Formula, Theory, Remark, Migration barrier of the pair of substitutional Hf and a vacancy on Cu sites [eV]
diffusion of hafnium in bulk copper, RPBE, the same calculation in r2SCAN missed its lab check, 0.58